Calculated properties

Cs3VO2S2 (space group Imm2) by r2SCAN+rVV10 => calculated band-gap energy 2.6 eV
TaFeRuGa (space group F-43m) by r2SCAN meta-GGA => Ga 4s electron count per atom (filled states) 1.1, DOS-weighted average of E − E_VBM over occupied Ga 4s states -8.07 eV, Ga 4p electron count per atom (filled states) 2.4, DOS-weighted average of E − E_VBM over occupied Ga 4p states -4.18 eV
Sc3MgAl (space group Cmcm) by r2SCAN meta-GGA => Vzz at the Mg nucleus -0.26 ×10²¹ V/m², magnesium electric field gradient (EFG) asymmetry parameter 0.02, absolute value of the nuclear quadrupole coupling constant of magnesium 1.26 MHz, highest Mg NQR frequency 0.377 MHz, Vzz at the Al nucleus 0.18 ×10²¹ V/m², aluminum electric field gradient (EFG) asymmetry parameter 0.24
Ni5Pt (space group C2/m) by r2SCAN meta-GGA => unsigned on-site spin magnetic moment (Pt, w/ SOC) 0.33 Bohr magnetons, total spin magnetization with SOC 4.11 μB per formula unit
Fe3VHf2 (space group R-3m) by r2SCAN meta-GGA => real permittivity ε′ at 633 nm 0.94, imaginary relative permittivity (2nk) at 633 nm 31
LaVAs3 (space group Pbcm) by r2SCAN meta-GGA => worst-axis ρ0λ 525 ×10⁻¹⁶ Ω m²
UAc3Rb3Te8 (space group R-3m) by r2SCAN+rVV10 => V/N 45 Å3/atom
Sc2Rh5ZnSi2 (space group P4/mbm) by r2SCAN meta-GGA => worst-axis ρ0λ 109 ×10⁻¹⁶ Ω m²